DFT results

With r²SCAN, we obtain for (Sr, Ge) co-doped layered hexagonal AlN with 4.17% Sr and 4.17% Ge on the cation sites, layers held flat (zero external stress, random alloy modelled by one Al₄₄Sr₂Ge₂N₄₈ SQS) (remark: not checked against measurements) a lattice constant a of 3.330 Å and a cell parameter c of 4.232 Å.
With DFT-LDA, we obtain for rock-salt CaO with 2 Ba for Ca in 16 formula units (one quasi-random cell, stress-free, space group Fmmm, pseudocubic axes a ≤ b ≤ c) (remark: not checked against measurements) an a of 4.812 Å, a b of 4.812 Å, a unit-cell edge length c of 4.816 Å, a cell volume per formula unit of 27.88 Å³ and a maximum lattice angle deviation from 90° of 0.4 °.
Calculations on Si-substituted wurtzite Zn₀.₆₇Mg₀.₃₃O (cation-site fraction 4.17%) with compensating cation vacancies (cation-site fraction 4.17%) (zero external stress, random alloy modelled by one Zn₂₈Mg₁₆Si₂O₄₈ SQS) with GGA-PBEsol (remark: not checked against measurements) yield a lattice constant a of 3.241 Å and a cell parameter c of 5.149 Å.
Calculations on Al-doped rutile TiO₂ with 2 Al replacing Ti and 1 O vacancy per 8 formula units (coherent epitaxial (101) film on RuO₂, most stable of the arrangements tested, P1 structure, in the ideal rutile frame) with r²SCAN+rVV10 (remark: not checked against measurements; the film keeps a shear from its dopants' order) yield an a of 4.567 Å, a b of 4.467 Å and a unit-cell edge length c of 2.960 Å.
Calculations on zinc blende Zn0.67Mg0.33O with Ce on 4.17% of the cation sites and compensating vacancies on 4.17% of the cation sites (stress-free, one quasi-random Zn28Mg16Ce2O48 cell) with GGA-PBEsol (remark: not checked against measurements) yield a lattice constant a of 4.570 Å.
With r²SCAN+rVV10, we obtain for Li/Y co-substituted wurtzite ZnO with cation-site fractions of 8.33% Li and 8.33% Y (zero external stress, random alloy modelled by one Zn₄₀Li₄Y₄O₄₈ SQS) (remark: not checked against measurements) a lattice constant a of 3.281 Å and a cell parameter c of 5.142 Å.
With HSE, we obtain for wurtzite ZnO with Li on 4.17% of the cation sites and compensating vacancies on 2.08% of the O sites (stress-free, one quasi-random Zn46Li2O47 cell) (remark: not checked against measurements) a lattice constant a of 3.255 Å and a cell parameter c of 5.219 Å.
Calculations on CdSe (cadmium selenide) in F4̄3m, no. 216 with r²SCAN yield an a of 6.130 Å. As measured, it has a = 6.05 Å (β (cubic)).
With DFT-LDA, we obtain for perovskite CaTiO₃:La,Sc (1 La_Ca + 1 Sc_Ti per 8 f.u.) (one SQS supercell relaxed to zero stress, P1 symmetry, pseudocubic a ≤ b ≤ c) (remark: not checked against measurements) an a of 3.791 Å, a b of 3.800 Å, a unit-cell edge length c of 3.806 Å and a cell volume per formula unit of 54.82 Å³.
With r²SCAN+rVV10, we obtain for polar orthorhombic (Pca21) HfO2 with Al on 3.12% of the cation sites, Y on 3.12% of the cation sites and compensating vacancies on 1.56% of the O sites (stress-free, one quasi-random Hf30AlYO63 cell) (remark: not checked against measurements) a lattice constant a of 5.238 Å, a lattice parameter b of 5.026 Å and a cell parameter c of 5.062 Å.
With DFT-LDA, we obtain for a TiO₂/SnO₂ superlattice (anatase structure, (100) orientation) (2 and 2 cation planes in turn, stress-free, space group Pmna, the ideal anatase cell's axes) (remark: not checked against measurements) an a of 3.821 Å, a b of 3.885 Å, a unit-cell edge length c of 9.918 Å and a cell volume per formula unit of 36.81 Å³.
With r²SCAN, we obtain for layered hexagonal (held flat) AlN with Ca on 4.17% of the cation sites and Ge on 4.17% of the cation sites (stress-free, one quasi-random Al44Ca2Ge2N48 cell) (remark: not checked against measurements) a lattice constant a of 3.321 Å and a cell parameter c of 4.192 Å.